First-principles data

Formula  Symmetry  Method  Formation energy per atom [eV/atom]
ZrFe$_{4}$Si$_{2}$  #136  DFT-PBE  -0.5